DFT results

DFT-r2SCAN predicts that GaAl3Sb4 [No. 38] has a formation energy of -0.2 eV per atom. DFT-PBEsol predicts that neutral antisite Mg on the Zn sublattice (site 1 of 6) in MgZn3O4 [No. 156] (48-atom cell, from the pure elements) has a formation enthalpy of -2.5 eV.